Computed values

Crystal & Space group & Case & Theory & Remark & Surface energy γ [J/m²] \\
\hline
SrCu$_{2}$Ga & R$\bar{3}$m, rhombohedral & (11$\bar{2}$0) surface plane, 8.5 Å thick & PET-OMat-S (machine-learned potential) & - & 0.9 \\
Mg$_{2}$ZnO$_{3}$ & Immm, orthorhombic & (001) surface plane, 13.6 Å thick & rigid-ion Morse (force field) & - & 2.0 \\
C54 titanium digermanide & Fddd, orthorhombic & (100) surface plane, 3.8 Å thick & PBE & - & 1.4 \\
Pd$_{2}$GeSi & Pmn2$_{1}$, orthorhombic & (100) surface plane, 5.2 Å thick & PBE & doubtful: it includes the strain energy of another functional's geometry & 1.1 \\